Calculated properties

- reaction CH3NC(CH3)O* + O* → CH3NC(CH2)O* + OH* on the Ru(10-11) surface: harmonic transition-state theory on optB88-vdW//rev-vdW-DF2 (remark: the same calculation in rev-vdW-DF2 missed its lab check on barriers; the barrier may be too low, as DFT didn't follow the whole path) lg(kf/s⁻¹) at 200 °C, site-normalised, unit coverages 1.2, lg(kf/s⁻¹) at 300 °C, site-normalised, unit coverages 3.2, lg(kf/s⁻¹) at 400 °C, site-normalised, unit coverages 4.6, log10 of the site-normalized backward rate constant in s⁻¹ at unit coverages, 300 °C 6.1